{"compound": "TiMo3(110) surface", "space_group": "Fm-3m, cubic", "system": "6.6 Å thick", "method": "hybrid DFT (HSE06)", "remark": "doubtful: it includes the strain energy of another functional's geometry", "E_surf [J m⁻²]": 2.96}
{"compound": "Pd2Ni3GeSi3(010) surface", "space_group": "Amm2, orthorhombic", "system": "21.5 Å thick", "method": "PET-OMat-S (machine-learned potential)", "E_surf [J m⁻²]": 1.41}
{"compound": "ZrTiSiGe(010) surface", "space_group": "Pm, monoclinic", "system": "16.6 Å thick", "method": "vdW-DF3-opt2", "remark": "doubtful: it includes the strain energy of another functional's geometry", "E_surf [J m⁻²]": 1.89}
{"compound": "Ni3C(11-20) surface", "space_group": "P6322, hexagonal", "system": "6.8 Å thick", "method": "HISS", "remark": "doubtful: it includes the strain energy of another functional's geometry", "E_surf [J m⁻²]": 2.35}
{"compound": "PtPd5GeSi2(010) surface", "space_group": "Amm2, orthorhombic", "system": "5.6 Å thick", "method": "hybrid DFT (HSE06)", "remark": "doubtful: it includes the strain energy of another functional's geometry", "E_surf [J m⁻²]": 1.49}
{"compound": "SrZnO2(100) surface", "space_group": "Pnma, orthorhombic", "system": "5.8 Å thick", "method": "PET-MAD-S 1.6 (machine-learned potential)", "remark": "doubtful: the cells may differ in a second way, such as a distortion that only some of them made, so their differences needn't come from the stated change", "E_surf [J m⁻²]": 1.19}
{"compound": "MoIr3Al2(110) surface", "space_group": "P4/mmm, tetragonal", "system": "10.2 Å thick", "method": "vdW-DF3-opt1", "remark": "doubtful: it includes the strain energy of another functional's geometry", "E_surf [J m⁻²]": 2.74}
{"compound": "Ga2SiSe(110) surface", "space_group": "I-42d, tetragonal", "system": "4.0 Å thick", "method": "DFT-PBEsol", "E_surf [J m⁻²]": 0.57}
{"compound": "MnAl5(10-10) surface", "space_group": "P-62m, hexagonal", "system": "4.0 Å thick", "method": "r2SCAN+SOC", "E_surf [J m⁻²]": 1.13}
{"compound": "MgZn4Se5", "space_group": "I-4", "system": "(100) surface, 13.5 Å film", "method": "hybrid DFT (HSE06)", "E_surf [J m⁻²]": 0.74}
{"compound": "La4YGa5(110) surface", "space_group": "P4/mmm, tetragonal", "system": "5.2 Å thick", "method": "AM05", "remark": "doubtful: it includes the strain energy of another functional's geometry", "E_surf [J m⁻²]": 0.99}
{"compound": "Ca2RuH6(111) surface", "space_group": "Fm-3m, cubic", "system": "8.2 Å thick", "method": "HSE12s", "remark": "doubtful: it includes the strain energy of another functional's geometry", "E_surf [J m⁻²]": 0.56}
{"compound": "AgSnCl3", "space_group": "R-3", "system": "(0001) surface, 12.0 Å film", "method": "PET-OMat-S (machine-learned potential)", "E_surf [J m⁻²]": 0.01}
{"compound": "Zr4NiCu(101) surface", "space_group": "P4/mcc, tetragonal", "system": "4.0 Å thick", "method": "EAM (force field)", "E_surf [J m⁻²]": 1.95}
{"compound": "Ta6Mo5Co", "space_group": "Immm", "system": "(001) surface, 6.7 Å film", "method": "EAM (force field)", "E_surf [J m⁻²]": 2.22}
{"compound": "HfNi2Te3(001) surface", "space_group": "C2/m, monoclinic", "system": "14.2 Å thick", "method": "DFT (r2SCAN)", "E_surf [J m⁻²]": 0.41}